A freestanding 2.96 nm (110) film of Rh [No. 225] (22 atomic layers, 300 K, current along [1-10], by projection on atomic spheres) was studied in DFT-r2SCAN (remark: magnetic here, unlike the bulk, perhaps spuriously; functionals differ widely on its moments), where its layer-resolved ballistic conductance fraction (layer 7 from the top) equals 4.7 %, its layer-resolved ballistic conductance fraction (layer 8 from the top) equals 4.4 %, its layer-resolved ballistic conductance fraction (layer 9 from the top) equals 4.5 %, its layer-resolved ballistic conductance fraction (layer 10 from the top) equals 4.7 % and its layer-resolved ballistic conductance fraction (layer 11 from the top) equals 4.5 %.
A Pt substitutional (Pt_Ge) in Ge (at the measured lattice, charge +1, spin 1/2, about C3v symmetry, nucleus: Ge with 4 Ge at 2.45 Å, 8.05 Å from the atom with the most spin, mean of 3 alike) was studied in r2SCAN on HSE06 geometries (remark: sensitive to the k-mesh), where its spin density integrated over the atom's Voronoi cell equals 0.008 electrons.
C on Si's site next to Ga on Si's site in 4H-SiC [P63mc] (4H polytype, charge 0, spin 1/2, on the hexagonal site of Si and the quasi-cubic site of Si, about Cs symmetry, nucleus: Ga with 4 C at 1.97 to 2.20 Å, part of the defect, 2.2 Å from the atom with the most spin) was studied in r2SCAN on HSE06 geometries (remark: the isotropic part lacks core polarization; in a test radical the isotropic part was over 25% off the all-electron value), where its Fermi contact term for ⁶⁹Ga equals -149 MHz and its anisotropic part (A∥ − a_iso)/2 of the ⁶⁹Ga hyperfine interaction equals 29.2 MHz.
A Ga atom (bonded to 4 O at 1.83 to 1.89 Å) (the highest in coupling of 3 such) in amorphous gallium-zinc oxide (1:1 Ga:Zn) (defect-free, quenched sample 7) was studied in r2SCAN with semicore states (remark: such values missed their lab check; a learned potential made the glass), where its C_Q(⁷¹Ga) equals 34.0 MHz.
Within LAK on r2SCAN geometries, BP (F-43m) with 3.12% of the B atoms replaced by C (1.3×10²¹ cm⁻³) (periodic array of neutral dopants, at the undoped r2SCAN lattice, no spin-orbit coupling) (remark: not checked against measurements; the Fermi level is uncertain) is found to have a penetration of the Fermi level into the conduction band of 0.210 eV.
interstitial H near the interface of SiO2 on the polar faces of 4H-SiC (model 3) (3.1 Å into the amorphous SiO2 from interface 1, the Si face, (0001), of 4H-SiC against SiO2, bonded to 1 O at charge +1, bonded to 1 Si at charge -1) was studied in DFT-HSE06 (remark: one site in one model; shallow levels aren't counted; its depth differs with its charge), where its equilibrium defect charge at E_F − E_V = 0, referenced to the 4H-SiC valence band equals 1 e and its equilibrium defect charge with E_F aligned to the bottom of the conduction band of 4H-SiC equals -1 e.
an α-In2Se3-type monolayer of In2Se2Te (Se-In-Te-In-Se from the bottom) (uniform polarization reversal at fixed lattice) was studied in r2SCAN+rVV10 (remark: not checked against measurements), where its polarization reversal barrier equals 10.37 meV per 5-atom cell.
Within HISS, an O vacancy with added NH near the interface of amorphous La2O3 on amorphous SiO2 (0.5 Å into the amorphous La2O3 from interface 1) (remark: one site in one model; not checked against measurements) is found to have a passivation reaction energy (negative if exothermic) exchanging atoms with N2 molecules and H2 molecules, Fermi level at mid-gap of amorphous La2O3 of -2.83 eV and a passivation reaction energy ΔE (reactant NH3, product H2, negative if exothermic), E_F at amorphous La2O3 midgap of -1.60 eV.
The reaction Ge(acac)4* + 4 H* (on O) → Ge vacancy holding 4 H + Ge(acac)4(g) at a top Ge atom (originally bonded to 5 O) on bare rutile GeO2(110) (1.43 nm² cell) was studied in RPBE//r2SCAN+rVV10 (remark: not checked against measurements; crowded by its periodic images; sensitive to the slab's thickness), where its etch product desorption energy equals -1.75 eV.
Zn diffusion via vacancies in PtAl2 [No. 225] (on Al's site, paired with a vacancy of Al, rich limits set by the pure elements or spontaneous vacancies, ignoring other compounds) was studied in PBEsol on r2SCAN geometries (remark: the same calculation in r2SCAN missed its lab check; diffusion in real samples may be far faster), where its activation energy for diffusion including vacancy formation in the platinum-rich limit equals 2.12 eV and its activation energy for diffusion including vacancy formation in the aluminum-rich limit equals 3.42 eV.
Within TASK on r2SCAN geometries, GaP (F-43m) with Si on 1.56% of the Ga sites (3.9×10²⁰ cm⁻³) (periodic array of neutral dopants, at the undoped r2SCAN lattice, no spin-orbit coupling) (remark: not checked against measurements; the sampled k-points may miss some valleys) is found to have an E_F − E_C (undoped host with the same number of electrons in jellium) of 0.147 eV.
A Ga atom (bonded to 4 O; 3.72 Å from the defect) at interstitial H (charge +1; as a hydroxyl; nearest metals In at 2.3 Å, In at 2.5 Å, In at 2.6 Å, Zn at 2.7 Å and In at 2.8 Å) in amorphous In-Ga-Zn oxide (In:Ga:Zn = 3:2:1) was studied in DFT-r2SCAN (remark: not checked against measurements; a learned potential made the glass; without the cell's charged background, about 0.2 eV higher per unit of positive charge; with the core hole its sign may differ), where its initial-state ΔBE(Ga 1s) vs. the Ga mean in the defect-free film equals -0.12 eV and its Ga 1s binding energy shift without final-state effects, relative to the same atom in the absence of the defect equals 0.06 eV.